Simulation summary

Task: estimate the PBE linear response, Monte Carlo result for BeFeMnB in No. 26 (transition: Curie).
Answer: Curie temperature by linear response 1203 K

Task: estimate the HSE06 result for La2AsO2 in No. 12.
Answer: net moment 0.00 μB/atom

Task: estimate the r2SCAN+U result for FeNa3O4 in No. 31.
Answer: energy of formation -1.50 eV/atom

Q: What does PBE force theorem give for KLaTc2O6 in R32 (transition: Néel)?
A: The Curie-Weiss temperature by the force theorem is -713 K, the magnon bandwidth by the force theorem is 313 meV and the magnon speed by the force theorem is 115.6 km/s.